Simulation summary

At the rev-vdW-DF2 with spin-orbit coupling level, a 5-layer stack of InSe in AbbA CaaC AbbA BccB CaaC stacking (stacking listed bottom to top, anions in uppercase) (remark: not checked against measurements) shows a CBM at Γ vs. vacuum (top surface) of -5.061 eV, a projected weight of the lowest-energy conduction band state on layer 1 from the bottom of 17 %, a projected weight of the lowest-energy conduction band state on layer 2 from the bottom of 19 %, a projected weight of the lowest-energy conduction band state on layer 3 from the bottom of 22 %, a projected weight of the lowest-energy conduction band state on layer 4 from the bottom of 22 % and a projected weight of the lowest-energy conduction band state on layer 5 from the bottom of 20 %.